Formula, System, Method, Remark, Result
gaseous ZrF2(OH)2, name: difluorodihydroxozirconium, binary-encounter-Bethe (BEB) theory on G0W0 levels//ωB97X-D3(BJ), not checked against measurements, maximum of the total ionization cross section σ_ion(E) for electron collisions 10.4 Å²; electron energy E_max at peak ionization cross section 100 eV
gaseous Hf(OMe)4(NMe3), name: tetramethoxo(trimethylamine)hafnium, binary-encounter-Bethe (BEB) theory on Hartree-Fock orbitals with an ωB97M-V threshold, not checked against measurements, maximum of the total ionization cross section σ_ion(E) for electron collisions 32.1 Å²; electron energy E_max at peak ionization cross section 82 eV
gaseous B(NH2)(NHtBu)2, name: aminobis(tert-butylamino)borane, binary-encounter-Bethe (BEB) theory on Hartree-Fock orbitals with an ωB97M-V threshold, this method missed its lab check, maximum of the total ionization cross section σ_ion(E) for electron collisions 29.7 Å²
gaseous IrCp(CO)(thf), name: carbonyl(cyclopentadienyl)(tetrahydrofuran)iridium, binary-encounter-Bethe (BEB) theory on G0W0 levels//ωB97X-D3(BJ), not checked against measurements, maximum of the total ionization cross section σ_ion(E) for electron collisions 37.3 Å²; electron energy E_max at peak ionization cross section 73 eV